First-principles data

| compound | symmetry | functional | energy of formation [eV per atom] |
|---|---|---|---|
| Ta3KRb2O9 | P3m1 | hybrid DFT (HSE06) | -2.67 |
| Mn4CaGe6 | I-42m | PET-OMat-S (machine-learned potential) | -0.16 |